Computed values

ScCl3 adsorbed on Al/Sc-terminated Al3Sc(111) precovered with 3.4 CH3CH(CH2)CH3 per nm², 1.16 nm² cell
functional: rev-vdW-DF2
remark: this method missed its lab check on clean surfaces; the layer rearranges into a higher form than its reference, and a lower one may exist
Ead (negative = bound): -1.30 eV
shift in adsorption energy vs. the clean surface (positive if weaker): 1.68 eV

adsorbed HCOOH on Mo(321) with preadsorbed N(CH3)2 at 3.6 per nm², slab area 1.11 × 10⁻¹⁴ cm² per cell
functional: RPBE//rev-vdW-DF2
remark: the same calculation in rev-vdW-DF2 missed its lab check on clean surfaces
Ead (negative = bound): -0.11 eV
shift in adsorption energy vs. the clean surface (positive if weaker): 0.95 eV

CO adsorbed on fluorinated anatase TiO2(001) with 4.7 terminal F per nm², non-dissociative adsorption, θ = 0.78 nm⁻²
functional: r2SCAN+rVV10
remark: not checked against measurements; the real surface's reconstruction is left out
energy of adsorption, negative when adsorption is favorable: -0.28 eV

Co(acac)2 adsorbed on Co/Si-terminated CoSi(100) precovered with 14.1 Si per nm², 1.56 nm² cell, acac: acetylacetonate
functional: RPBE//rev-vdW-DF2
remark: the same calculation in rev-vdW-DF2 missed its lab check on clean surfaces; the surface itself rearranges; an adsorbed state may be short-lived
Ead (negative = bound): 0.29 eV
shift in adsorption energy vs. the clean surface (positive if weaker): 0.51 eV

adsorbed H2O on Ir(211) with preadsorbed CH2CHCH2 at 1.8 per nm², slab area 1.09 × 10⁻¹⁴ cm² per cell
functional: RPBE//rev-vdW-DF2
remark: the same calculation in rev-vdW-DF2 missed its lab check on clean surfaces
Ead (negative = bound): -0.05 eV
shift in adsorption energy vs. the clean surface (positive if weaker): 0.24 eV

octafluorocyclobutane adsorbed on hydroxylated monoclinic HfO2(001), with 7.6 bridging OH per nm², non-dissociative adsorption, θ = 0.95 nm⁻²
functional: ωB97M-V//r2SCAN+rVV10
remark: not checked against measurements
energy of adsorption, negative when adsorption is favorable: -0.50 eV

NF3 adsorbed on Ge(100)-(2×1), with one OH and one H on each dimer, and every OH on the same side of the row, coverage 0.78 per nm², intact
functional: r2SCAN+rVV10
remark: not checked against measurements; at best metastable, as a reacted form is lower in r2SCAN+rVV10
energy of adsorption, negative when adsorption is favorable: -0.26 eV

H-precovered (19.2 nm⁻²), Al-terminated θ-CuAl2(001) with adsorbed CuCl, slab area 1.46 × 10⁻¹⁴ cm² per cell
functional: r2SCAN+rVV10//rev-vdW-DF2
remark: the same calculation in rev-vdW-DF2 missed its lab check on clean surfaces
Ead (negative = bound): -4.38 eV